Computed values

Formula	Symmetry	Case	Method	Result	experimental value
tetragonal ZnPbTe₂	P-4m2	-	HSE06	calculated band gap E_g 0.83 eV	-
cubic YAgSn	F-43m	-	PET-OMat-S (machine-learned potential)	lowest optical phonon frequency at Γ (imaginary shown as negative) 132.6 cm-1	-
BeTe	F-43m	-1.5% uniaxial strain along [110]	HSE06	calculated band gap E_g 2.53 eV	unstrained BeTe (F-43m): band gap = 2.8 eV (indirect)
monoclinic In₃AlBi₄	Pm	-	PBEsol	electronic density of states near the Fermi level (within about 0.2 eV) 0.053 states/eV per atom; Hill-averaged shear modulus G_H 15.88 GPa; Hill-averaged Young's modulus 41.74 GPa; Poisson's ratio (Hill) 0.314; polycrystalline longitudinal elastic wave velocity v_l 2.914 km s⁻¹; aggregate shear-wave velocity V_S 1.517 km s⁻¹	-